First-principles data

We ran DFT (r2SCAN) on Sr substituting for Ba (12-fold site) in Ba4As [R-3m] (1 in 28) and found that its density of states within about 0.4 eV of the Fermi energy is 1.030 states/eV per atom. We ran DFT (r2SCAN) on YbPd [Pm-3m] (remark: doubtful: the average over energy may be far from the value at the Fermi level itself, and can even change the other way) and found that its density of states within about 0.4 eV of the Fermi energy is 8.647 states/eV per atom. When Cd substituting for Ga in Sc3NiGa2Al3 [P31m] (1 in 6) is calculated with BLYP, the density of states within about 0.4 eV of the Fermi energy is 0.374 states/eV per atom. When aluminum substituting for arsenic (AlAs) in Pd7ZnAs2Te2 [No. 139] (1 of 4 replaced) is calculated with DFT (PBEsol), the density of states within about 0.4 eV of the Fermi energy is 0.473 states/eV per atom. When oxygen substituting for carbon (O_C) in V4In2CN [No. 164] (1 of 4 replaced) is calculated with DFT (r2SCAN), the density of states within about 0.4 eV of the Fermi energy is 0.788 states/eV per atom. We ran optB88-vdW on rock-salt LaSb and found that its density of states within about 0.4 eV of the Fermi energy is 0.173 states/eV per atom. When neutral hydrogen in an interstitial position (H_i) in ZrNbN2 [No. 186] (32-site supercell) is calculated with r2SCAN+D3(BJ), the density of states within about 0.4 eV of the Fermi energy is 0.333 states/eV per atom. We ran HSEsol on MnGaAl [No. 38] and found that its density of states within about 0.4 eV of the Fermi energy is 0.313 states/eV per atom, its spin polarisation in the vicinity of the Fermi level is -15.17 % and its largest on-site spin moment is 3.132 Bohr magnetons. When scandium substituting for palladium (ScPd) (4-fold site) in Pd2Si [No. 157] (1 of 18 replaced) is calculated with AM05, the density of states within about 0.4 eV of the Fermi energy is 0.256 states/eV per atom. We ran DFT (r2SCAN) on antimony substituting for selenium (SbSe) (3-fold site) in a sheet of ZrSe3 (4.17% Sb substitution) (remark: doubtful: the cells may differ in a second way, such as a distortion that only some of them made, so their differences needn't come from the stated change) and found that its density of states within about 0.4 eV of the Fermi energy is 0.133 states/eV per atom. When a neutral vacant yttrium site (VY) (next to 3 Sn, 3 Te and 2 Y) in Y10Sn3Te3 [No. 189] (32-site supercell) is calculated with DFT (PBEsol), the density of states within about 0.4 eV of the Fermi energy is 0.739 states/eV per atom. When phosphorus substituting for nitrogen (PN) (site 1 of 6) in Al3B4N6As [No. 160] (4.17% P substitution) is calculated with HISS, the density of states within about 0.4 eV of the Fermi energy is 0.026 states/eV per atom. When Ti2CGe [No. 166] is calculated with hybrid DFT (HSE06), the density of states within about 0.4 eV of the Fermi energy is 0.418 states/eV per atom. When Ta3B2 [No. 127] is calculated with r2SCAN+rVV10, the density of states within about 0.4 eV of the Fermi energy is 0.265 states/eV per atom. When CrFe2GaC [No. 123] is calculated with BEEF-vdW, the density of states within about 0.4 eV of the Fermi energy is 0.922 states/eV per atom, the spin polarisation in the vicinity of the Fermi level is -33.72 % and the largest on-site spin moment is 1.737 Bohr magnetons. We ran DFT (r2SCAN) on neutral antisite iridium on the zinc sublattice (IrZn) in Hf4Ir3Zn [No. 139] (32-site supercell) and found that its density of states within about 0.4 eV of the Fermi energy is 0.539 states/eV per atom.